Computed values

| crystal | space group | case | theory | cell volume per atom [Å3/atom] |
|---|---|---|---|---|
| W2VC2 | #71 | - | r2SCAN | 11.1 |
| delafossite CuYO2 | #166 | -1% biaxial strain in the (11-20) plane | r2SCAN+SOC | 15.1 |
| NiFeMn2 | #25 | - | LDA | 9.9 |
| Y2RuNi | P4/mmm | - | rev-vdW-DF2 | 19.1 |